Ca3Zn3Te2O12 garnet; r2SCAN; incompressibility: 120 GPa